Computed values

Calculations on Zr2TaRh (space group P4/mmm) with r²SCAN yield an atomic volume of 18.9 A^3/atom.